With rev-vdW-DF2//r2SCAN+rVV10, we obtain for the removal of one surface atom as Cu(g) on initially bare Cu(111), after adsorbing 1.5 Cl per nm² (0.66 nm² cell) (remark: not checked against measurements; an upper bound) a removal energy (at the easiest site found, with any ligands taken from the surface) of 4.17 eV.

With r2SCAN+rVV10, we obtain for the removal of one surface atom as H2O(g) on hydroxyl-covered (111) facet of bixbyite-structured Y<sub>2</sub>O<sub>3</sub> carrying 3.1 bridged OH groups per square nanometer, after taking up 1.0 HF per square nanometer (1.94 nm² supercell) (remark: not checked against measurements; an upper bound) a removal energy (at the easiest site found, with any ligands taken from the surface) of 1.73 eV.